First-principles data

The W_Ru-C_i pair in ruthenium (Ru) (No. 194) (96-site supercell, 2.07 Å apart, sharing 4 host neighbours, C beside 5 Ru) was studied in DFT-r2SCAN, where its closest C-Ru contact equals 1.96 Å.